Computed values

compound; space group; case; theory; remark; result
H_O (one H on an O site) in amorphous In-W-Zn oxide with In:W:Zn = 3:1:2; -; H attached to In (1.82 Å) and a second In (2.04 Å), 2.85 Å from the closest O, charge state q = 0; r2SCAN; a learned potential made the glass; H Bader charge -0.44 e
H at an O vacancy site in amorphous Ga Sn oxide with Ga and Sn in the atomic ratio 1:1; -; H attached to Sn (1.83 Å) and a second Sn (1.85 Å), 2.55 Å from the closest O, charge state q = 0; r2SCAN; a learned potential made the glass; H Bader charge -0.44 e
SiC; P6₃mc, #186; interstitial H atom at a (6,2) stacking fault (double Shockley type) on the (0001) plane, 4H, Zhdanov sequence towards the Si face, q = +1; r2SCAN (VASP); a relaxation didn't converge; "net Bader charge of H on the most stable site near the fault center 0.0 e; shortest H-C bond length on the energetically lowest site close to the fault's centre 1.114 Å"
amorphous indium magnesium zinc oxide (In:Mg:Zn = 3:1:2 in atomic ratio) with interstitial hydrogen; -; charge 0, with H bonded to Zn at 1.73 Å, In at 2.31 Å, Mg at 2.44 Å, and 2.29 Å from the nearest O; r2SCAN; a learned potential made the glass; H Bader charge -0.24 e
MoSi2; I4/mmm; H trapped at a vacancy of Mo, H next to 1 Si; r2SCAN; -; "H Bader charge -0.64 e; H Bader volume 6.1 Å³"